Compound	Space group	Case	Functional	Result
Na2MgHgF6	R3, rhombohedral	R3 order with 100% unlike pairs	PBEsol	atomic volume 13 Å³/atom
Fe3Pt2PdNi6	Pmm2, orthorhombic	at 2.5 GPa	PBEsol	distance from Pt to its farthest first-shell neighbor 2.662 Å; ΔV/V -1.070 %
IrNi5	C2/m	-1.6% uniaxial strain along [001]	PBEsol	net spin moment 0.5 Bohr magnetons per atom
Al4GaP3As2	Cm, monoclinic	-	HSE06	calculated smallest direct gap 1.925 eV
PtPdSi2	Pmc21	-	r2SCAN	a-axis length 3.543 Å; lattice parameter b 6.047 Å; c lattice constant 5.584 Å; ρ_calc 9.930 g cm⁻³; mean distance to the closest neighbouring atom 2.428 Å
YGa3Al2N6	C222, orthorhombic	-	PET-OMAD-S (machine-learned potential)	lowest zone-center optical phonon frequency (negative if imaginary) 139.1 cm-1
NiB2O4	C2/c	spins parallel	PBEsol+U	net spin moment 0.3 Bohr magnetons per atom
SrAg2SnS3Se	P1, triclinic	-	MN15	median photon energy of the optical transitions 7.722 eV